Calculated properties

1. SrRhGa$_3$ (space group No. 107), neutral V$_{\mathrm{Ga}}$ (5-fold site), supercell of 25 atoms: hybrid DFT (HSE06) density of states within about 0.4 eV of the Fermi energy 0.437 states/eV per atom
2. HfSnS$_3$Te (space group No. 156), Sb$_{\mathrm{S}}$ (site 2 of 3), 1/12 substitution: DFT-PBEsol (remark: doubtful) density of states within about 0.4 eV of the Fermi energy 0.298 states/eV per atom